Compound, Symmetry, Theory, Energy relative to the composition-weighted average of InGa₂Al₂As₅ and InGa₂Al₂P₅ in their Cm forms [meV per atom], Harmonic mean of the directional hole effective masses [m0]
ordered In₀.₂Ga₀.₄Al₀.₄As₀.₈P₀.₂, #8, DFT-PBE, 6.763, 0.136